formula; space group; functional; average plasma frequency ωp [eV]
Zr₂PTe₂; R-3m; r²SCAN+rVV10, from the Fermi surface; 3.64
Y₂RuI₂; P-3m1; r²SCAN+rVV10, from the Fermi surface; 0.98
Ti₇Rh₉; Cmm2; r²SCAN, from the Fermi surface; 3.05
Ba₃Sr₂Ge₃; Fmm2; r²SCAN, from the Fermi surface; 0.79
Y₅Pt₄; P4₁2₁2; r²SCAN, from the Fermi surface; 1.63
L12 FePt3; Pm-3m; r²SCAN, from the Fermi surface; 4.21
spinel CuRh₂Se₄; -; r²SCAN, from the Fermi surface; 1.86
Chevrel phase NaMo₆S₈; -; r²SCAN, from the Fermi surface; 1.79
YCI; C2/m; r²SCAN+rVV10, from the Fermi surface; 2.94
LaIrSi2; Cmcm; r²SCAN, from the Fermi surface; 4.51
SnW3O9; P6/mmm; r²SCAN, from the Fermi surface; 4.39
CaTl₃F; P4/nmm; r²SCAN+rVV10, from the Fermi surface; 4.56